First-principles data

LAK on r2SCAN geometries run on selenium-doped InSb (F-43m) with a dopant concentration of 9.0×10²⁰ atoms/cm³ (6.25% of the antimony replaced), periodic array of neutral dopants, at the undoped r2SCAN+rVV10 lattice, no spin-orbit coupling (remark: the same calculation in HSE06 missed its lab check; the sampled k-points may miss some valleys) finished: optical effective mass of the electrons = 0.224 m_e, unscreened plasma energy = 2.35 eV
r²SCAN run on P-4m2 phase of Si3Ge with tellurium substituted for 3.12% of its germanium atoms (3.8×10²⁰ dopants per cm³), ordered alloy, periodic array of neutral dopants, at the undoped r2SCAN lattice, no spin-orbit coupling (remark: the same calculation in HSE06 missed its lab check; the mass is rough, as the band is strongly mixed; the sampled k-points may miss some valleys) finished: optical effective mass of the electrons = 0.459 m_e, unscreened plasma energy = 1.50 eV
TASK on r2SCAN geometries run on AlN:O (P6₃mc) with [O] = 6.7×10²⁰ cm⁻³ (1.39% of N sites), periodic array of neutral dopants, at the undoped r2SCAN lattice, no spin-orbit coupling (remark: the same calculation in HSE06 missed its lab check; the sampled k-points may miss some valleys) finished: optical effective mass of the electrons = 0.580 m_e, unscreened plasma energy = 1.26 eV
TASK on r2SCAN geometries run on BAs (F-43m) with Si on 6.25% of the B sites (2.3×10²¹ cm⁻³), periodic array of neutral dopants, at the undoped r2SCAN lattice, no spin-orbit coupling (remark: the same calculation in HSE06 missed its lab check) finished: optical effective mass of the electrons = 0.390 m_e, unscreened plasma energy = 2.84 eV
LAK on r2SCAN geometries run on anatase TiO2 (I41/amd) with a 6.25% Sb fraction on the Ti sublattice (1.8×10²¹ cm⁻³), periodic array of neutral dopants, at the undoped r2SCAN lattice, no spin-orbit coupling (remark: the same calculation in HSE06 missed its lab check) finished: optical effective mass of the electrons = 1.17 m_e, unscreened plasma energy = 1.47 eV
LAK on r2SCAN geometries run on MgZnO2 (Pmc21) with H on 3.12% of the O sites (1.3×10²¹ cm⁻³), ordered alloy, periodic array of neutral dopants, site beside 2 Mg and 2 Zn, at the undoped r2SCAN lattice, site symmetry m, no spin-orbit coupling (remark: the same calculation in HSE06 missed its lab check; another form is close in energy, and other methods may prefer it) finished: optical effective mass of the electrons = 0.639 m_e, unscreened plasma energy = 1.69 eV